First-principles data

In3Al2P2Sb3 (space group R3m), +1.5% uniaxial strain along [1-100]
functional: r²SCAN
⟨ε⊥⟩: -0.413 %

ZnNaRbSe2 (space group I-4m2)
functional: TPSS
remark: doubtful: it includes the strain energy of another functional's geometry
formation enthalpy: -0.93 eV per atom

HfSc2N2 (space group Immm)
functional: HISS
DOS near EF (about ±0.2 eV): 0.384 states/eV per atom

CaRbCsBr4 (space group I4mm), lattice fixed to that of CsRbCaCl4
functional: r²SCAN
εs: 7.0